Computed values

[DFT-PBEsol] Ag2 Cd1 La1 [R3̄m, rhombohedral]: bulk elastic modulus = 65 GPa